First-principles data

Calculations on trigonal ordered Ge0.25Si0.75 in P3m1, no. 156 with GGA-PBE yield an electron effective mass m* of 0.28 m_e.
Calculations on cubic Al1 P1 in F-43m, no. 216 (fixed AlAs cell) with r²SCAN yield a calculated Eg of 2.10 eV. Experiment gives unstrained Al1 P1 (cubic, F-43m) a band gap of 2.42 eV.
With GGA-PBE, we obtain for tetragonal In1 Pb4 Pd1 Y2 in P4/mmm, no. 123 a heat of formation of -0.37 eV atom⁻¹.
With r²SCAN, we obtain for Ruddlesden–Popper Sr3Co2O5Cl2 (under uniaxial strain of -1.5% in the [110] direction) (remark: doubtful) a net magnetization of 0.55 Bohr magnetons per atom.